Crystal  Case  Theory  Remark  Result
2D GeS (monolayer, SnS prototype)  at +4% biaxial strain, in a form with the polar displacement turned along the zigzag axis, on the polar form's lattice  r2SCAN  not checked against measurements  energy relative to the polar form 1055.83 meV per 4-atom cell
oxygen interstitial in a-Ga2O3  at a site where it rests at charge 0 as a peroxide ion, with O bonded to Ga at 1.95 Å, Ga at 2.01 Å, and O bonded to Ga at 2.02 Å, Ga at 2.13 Å  HISS  a learned potential made the glass; not checked against measurements, and a related check on crystals missed; a single hole may be bound too weakly; one site in one model  transition level below conduction band (0/-1) 1.49 eV; transition level below conduction band (-1/-2) 2.36 eV; transition level above valence band (0/-1) 3.00 eV; transition level above valence band (-1/-2) 2.13 eV